First-principles data

gaseous InCl2(SMe)⁺, doublet, cation of: dichloro(methanethiolato)indium; ωB97X-D3(BJ); Hirshfeld spin population on the methanethiolato ligand 0.97
indium gallium zinc oxide (R3m), Fe_i defect, ordered structure, charge state +3, 5 unpaired electrons, phonon-carrier scattering neglected, defect concentration 1×10²⁰ cm⁻³, directionally averaged; PBEsol (partly with r²SCAN force constants) + T-matrix and Boltzmann transport (remark: the same calculation in r2SCAN missed its lab check on dopants that give free carriers; the defect's scattering is probably a little low; leaves out scattering by the defect's spin or reorientation; the real, disordered material conducts heat much less well); LTC at 300 K with a 20 nm boundary MFP 3.98 W/(m·K); LTC at 300 K with a 100 nm boundary MFP 6.01 W/(m·K); LTC at 300 K with a 1000 nm boundary MFP 9.73 W/(m·K)
wurtzite GaN alloyed with Ca and Zr at 8.33% and 8.33% of the cation sites, respectively, (0001) film, 0% biaxial strain, one Ga40Ca4Zr4N48 SQS; DFT (PBEsol) (remark: not checked against measurements); kt² 3.6 %
bare W(110), reaction Ru(EtCp)2 → C14H17Ru* + H* (by C-H scission; Ru(EtCp)2 = bis(ethylcyclopentadienyl)ruthenium) at a full inhibitor layer of ethanol (bound by EtOH → C2H5O* + ½ H2; 6.7 per nm²), less one molecule per cell,, 1.48 nm² cell; r²SCAN+rVV10 (remark: the reference layer relaxed to a lower form); TS bond length of the reacting C–H pair 1.57 Å; TS bond length of the reacting H–W pair 2.08 Å; TS bond length of the reacting C–W pair 2.45 Å
CH2CCH2(ads) on IrSi(011) (b < a < c setting) with outermost Si layer; rev-vdW-DF2 (remark: this method missed its lab check); Ead (negative = bound) -1.90 eV; formation energy (reference species: CH4(g), H2(g)) 2.81 eV
H-elimination step cyclo[CH2CH2CH2CH2CH2CH2]* → cyclo[CH2CH2CH2CH2CH2CH]* + H* on an Rh(211) slab; harmonic transition-state theory on optB88-vdW//rev-vdW-DF2 (remark: the same calculation in rev-vdW-DF2 missed its lab check on barriers); 200 °C forward rate constant, log10(k/s⁻¹) 7.8; 300 °C forward rate constant, log10(k/s⁻¹) 8.7; 400 °C forward rate constant, log10(k/s⁻¹) 9.2; log10(k_rev/s⁻¹) at 300 °C, per site at unit coverages 7.2; log10 of the reactive sticking coefficient at 300 °C 0.0
silicon (Fd-3m), ordered alloy with Ge on 1 of 32 Si sites, neutral Si31Ge supercell, space group I-43m, (111)[11-2] shear, all other stress components relaxed; DFT (PBEsol); Cauchy shear stress τ under 1.4% shear deformation 0.73 GPa; Cauchy shear stress τ under 3.5% shear deformation 1.77 GPa; Cauchy shear stress τ under 7% shear deformation 3.27 GPa; Cauchy shear stress τ under 10.5% shear deformation 4.44 GPa; Cauchy shear stress τ under 14% shear deformation 5.34 GPa; Cauchy shear stress τ under 17.5% shear deformation 5.92 GPa
CuCl2(001) facet, top Cu atom (originally bonded to 4 Cl) carrying 1 OCH3 (the surface has 1 Cl fewer), cell area 1.67 nm²; r²SCAN+rVV10 (remark: a lower magnetic state may exist); atoms-in-molecules (AIM) Bader charge of Cu 1.06 e; total ligand charge from Bader analysis -0.51 e; outward displacement Δz of the copper atom -0.08 Å; minimum Cu-surface bond length 2.27 Å; number of surface bonds retained by the Cu atom 3
dmap adsorbed on Ni-terminated δ-Ni2Si(100) (axes b < a < c), dmap: 1-dimethylamino-2-propoxide; RPBE//rev-vdW-DF2 (remark: the same calculation in rev-vdW-DF2 missed its lab check); formation energy relative to CH4(g), H2O(g), NH3(g) and H2(g) 5.24 eV
Σ21 (4-21)[11-2] symmetric tilt grain boundary in rock-salt HfN; DFT (PBEsol) (remark: not checked against measurements); grain boundary energy 2.119 J/m^2
β-Si3N4(0001) with surface densities of 6.0 nm⁻² for NH2 and 6.0 nm⁻² for NH, band of the antisymmetric N-H stretch of weakly hydrogen-bonded NH2 bonded to Si (5 modes per cell) at the reacting site before the step Mo(CO)6 → Mo(CO)5* + CO, simulation cell of 1.5 nm²; rev-vdW-DF2 (remark: not checked against measurements); infrared band strength per cell for out-of-plane polarisation 18 km/mol
AlN in the wurtzite structure, stress-free, single domain; DFT-LDA; stress-form piezoelectric constant (e33) 1.64 C/m2; stress-form piezoelectric constant (e31) -0.67 C/m2; stress-form piezoelectric constant (e15) -0.36 C/m2; effective e31 of a clamped film -1.16 C/m2
a vacancy of Mo in free-standing monolayer MoSSe (Janus 2H); r²SCAN+rVV10 (remark: such values missed their lab check); (-2/-1) charge transition level above the VBM 1.85 eV; (-2/-1) charge transition level below the CBM -0.19 eV; ε(-1/-2) − E_vac -4.03 eV
O_Nb defect 0.7 Å beneath the Si-terminated (10-12) surface of NbSi2, O moves off-site on relaxation; BEEF-vdW on rescaled rev-vdW-DF2 geometries (remark: the same calculation in rev-vdW-DF2 missed its lab check on pure metals; a host atom moved far off its site; metastable, as the impurity lies lower away from the site); formation energy of substitutional O on the Nb site relative to H2O(g) − H2(g) and Nb(s) 1.91 eV; energy of segregation from the corresponding site 4.1 Å deep to this site (negative if favorable) -2.48 eV
CuAl (C2/m), Ru on Al's site, the 4i Al site whose nearest neighbor is Cu at 2.43 Å, cell with β = 125°; RPBE (remark: not checked against measurements); formation energy above that of the most favorable Ru site, at the Cu-rich extreme where the formation energy of a native defect falls to zero 1.66 eV; formation energy above that of the most favorable Ru site, at the Al-rich extreme where the formation energy of a native defect falls to zero 2.45 eV; formation energy relative to the most stable Ru site, at the midpoint of the chemical potential range 2.06 eV
A7 phosphorus; r²SCAN + Boltzmann transport with electron-phonon scattering (remark: without dispersion, so weakly bound layers or chains may lie too far apart); phonon-limited electrical resistivity along a at 295 K 38.9 μΩ·cm; phonon-limited electrical resistivity along c at 295 K 42.8 μΩ·cm; phonon-limited electrical resistivity at 295 K from the direction-averaged conductivity 40.2 μΩ·cm; EMFP at 295 K (ρλ product / phonon-limited resistivity) 9.80 nm
gaseous MoMeF4, name: tetrafluoro(methyl)molybdenum; ωB97X-D3(BJ); Mo Hirshfeld charge 0.97 e; Hirshfeld (stockholder) charge of the coordinated methyl group -0.02 e; least positive fluorine partial atomic charge (Hirshfeld) -0.28 e; most positive Hirshfeld charge on a single F atom -0.20 e; Hirshfeld spin density on Mo 0.81; Hirshfeld spin population on CH₃ 0.02
Si(001)-(2×1) with H on the surrounding sites and one subsurface P atom right under the reaction site, reaction SiH2Cl2(g) → SiH2Cl* + Cl* (dissociative adsorption) at the two atoms of one dimer (bare Si and bare Si), surface supercell of 2.36 nm²; rev-vdW-DF2//r²SCAN+rVV10 (remark: not checked against measurements); pre-reaction adsorption energy, negative when bound -0.33 eV; energy of reaction, from isolated reactants to product -1.42 eV
ordered Hf0.5Zr0.5O2 (Cmmm), Si_O defect, Wyckoff 4g, CN = 1 (Hf) + 2 (Zr), ⟨d⟩ = 2.10 Å; DFT (r2SCAN); nearest-neighbour distance dNN of Si (neighbour: Hf), charge -2 2.51 Å; off-center displacement of Si (charge state -2) 1.32 Å; nearest-neighbour distance dNN of Si (neighbour: Hf), charge -3 2.52 Å; off-center displacement of Si (charge state -3) 1.35 Å
gas-phase dissociative electron attachment e⁻ + GaMe2(NEt2) → GaMe(NEt2) + CH3⁻; B2GP-PLYP-D3(BJ)//ωB97X-D3(BJ) (remark: not checked against measurements); thermodynamic threshold (T = 0 K) 3.28 eV
gaseous SeMe(CF3), name: methyl(trifluoromethyl)selenium; ωB97M-V without VV10//ωB97X-D3(BJ) (remark: not checked against measurements); static isotropic electronic polarizability α_iso 8.43 Å^3
SiICH2CHCH2(ads) on PtSi(011) (b < a < c setting) with outermost Si layer; rev-vdW-DF2; sum of net atomic Bader charges over the adsorbate -0.80 e; Δφ on adsorption at 1.58 nm² per adsorbate -0.27 eV; highest harmonic wavenumber of the adsorbate 2992 cm^-1
In2O3 (amorphous), In atom (bonded to 6 O; 3.60 Å from the defect) at interstitial H (charge -1; as H on metal; nearest metals In at 1.8 Å, In at 1.9 Å, In at 3.2 Å, In at 3.3 Å and In at 3.4 Å); HSE06 on r²SCAN geometries (remark: such values missed their lab check, which had only other elements; a learned potential made the glass; usually not the lowest form at this charge; includes a lasting rearrangement of the glass); ¹¹⁵In quadrupole coupling C_Q (eQV_zz/h) -264 MHz
N(CH3)3 on the (0001) surface of ruthenium; optB88-vdW//rev-vdW-DF2 (remark: the same calculation in rev-vdW-DF2 missed its lab check); Ead (negative = bound) -1.35 eV; formation energy E_f with respect to gaseous CH4, NH3 and H2 1.26 eV
bare (101) surface of anatase TiO2, ordered monolayer of the alcohol C12H26O (R-OH → RO* + H*, R = dodecyl, H* on a surface anion), molecules packed at 5.17 per nm², 2 to a cell; rev-vdW-DF2 (remark: this kind of calculation missed its lab check; protons moved, so the layer isn't quite the equation's product); SAM thickness (uncoated surface's top atom to molecules' top atom, H atoms excluded) 14.7 Å
CH3OH adsorbed on Al/Ni-terminated NiAl(110); rev-vdW-DF2 (remark: this method missed its lab check); Ead (negative = bound) -0.72 eV; formation energy E_f with respect to gaseous CH4, H2O and H2 0.46 eV
the aqueous equilibrium [Ag(H2O)5]⁺ + C3H4N2 ⇌ [Ag(C3H4N2)(H2O)3]⁺ + 2 H2O, ligand, in any protonation state: pyrazole; ωB97M-V/C-PCM//B3LYP-D4 with no outer waters (remark: the same calculation in ωB97M-V/SMD missed its lab check; a structure keeps a stray imaginary mode); binding constant expressed as log10 K at 25 °C 2.6
non-polar orthorhombic (Pbcn) HfO2 with uncompensated vacancies on 3.12% of the O sites, Hf32O62 cell at its equilibrium lattice parameters; DFT-LDA (remark: not checked against measurements); shortest pseudocubic lattice parameter 4.910 Å; pseudocubic lattice parameter bpc, with apc ≤ bpc ≤ cpc 5.115 Å; longest edge of the pseudocubic cell 5.578 Å
an extra O atom in amorphous Ta36Si14N50, in one cell, at the most stable site, with nearby atoms Ta 2.10, Ta 2.12, Ta 2.13, N 2.36, Ta 2.42 Å away, without zero-point energy; RPBE on rescaled r²SCAN geometries (remark: not checked against measurements; the glass itself settled at a site, which makes this unsure; a cell of the glass isn't fully settled; a learned potential made the glass); energy of solution per solute atom at the most favorable site with respect to gas-phase triplet O2 -3.21 eV
an intermediate of the gas-phase ligand exchange Al(CH3)2Cl + Al(C2H5)3 → Al(C2H5)(CH3)Cl + Al(C2H5)2(CH3), singlet, with both the old and the new bonds; r²SCAN-D4//ωB97X-D3(BJ) (remark: not checked against measurements); H − H(separated reactants) at 298 K -97.9 kJ/mol
a Si dangling bond (backed by three O) near the interface of SiO2 on Si0.75Ge0.25(001) strained to Si, 3.6 Å into the amorphous SiO2 from interface 2, total charge 0, reaction: Si-Cl + H2O → Si-OH + HCl; HISS (remark: one path at one site in one model; not checked against measurements); Ea,rev 1.45 eV
amorphous In-Ga-Zn-O (In:Ga:Zn = 4:2:3), Ga atom (bonded to 5 O; 3.59 Å from the defect) at an O vacancy (charge 0; the missing O was bonded to 2 In and 1 Ga; nearest metals Ga at 1.4 Å, In at 1.8 Å, In at 2.3 Å, Zn at 2.7 Å and Zn at 3.4 Å); HSE06 on r²SCAN geometries (remark: such values missed their lab check; a learned potential made the glass); NQCC C_Q for Ga-71 9.3 MHz